DFT results

According to r2SCAN meta-GGA, InO3Sc in C2/m has a calculated direct band gap of 3.634 eV.

According to GGA-PBEsol, MoSeTe in P-6m2 (ε_biax = -1.2% in the (0001) plane) has a calculated direct band gap of 0.729 eV.

At the GGA-PBE level, ordered Hf0.5Zr0.5O2 in Pc (under biaxial strain of +1.5% in the (100) plane, other dimensions fixed) shows a calculated direct band gap of 3.871 eV.

At the DFT-LDA level, nitratine (NNaO3) (+1.5% shear, axes [0001] and [11-20]) shows a calculated direct band gap of 3.205 eV.

At the GW (G0W0@PBE) level, HfO4Si in Cmmm (ε_biax = -2.4% in the (100) plane) shows a calculated direct band gap of 3.564 eV.

At the GGA-PBE level, ordered Mg0.5Zn0.5SnO3 in R3 (ε_biax = +3% in the (11-20) plane) shows a calculated direct band gap of 1.725 eV.

According to HSE06@PBE, ordered In0.25Ga0.75Se0.75S0.25 in P3m1 (ε_biax = -1% in the (0001) plane) has a calculated direct band gap of 1.650 eV.

According to r2SCANh, AlN3ScY in P3m1 (+1.6% [1-100] uniaxial strain) has a calculated direct band gap of 2.623 eV.

At the GGA-PBE level, ordered Mg0.25Cd0.5Zn0.25S in Pmmm (at 9 gigapascals) shows a calculated direct band gap of 0.379 eV.

Measurements on unstrained AlAs (F-43m) find a smallest direct gap of 3.02 eV (298 K, at zone centre). According to HSE06@PBE, zinc-blende AlAs (+1.5% shear, axes [001] and [110]) has a calculated direct band gap of 2.472 eV.

According to r2SCAN meta-GGA, Na4O3Sn in Cc has a calculated direct band gap of 2.284 eV.

At the GW (G0W0@PBE) level, Al2AsGa4P5 in Cm (ε_biax = +2% in the (001) plane) shows a calculated direct band gap of 1.908 eV.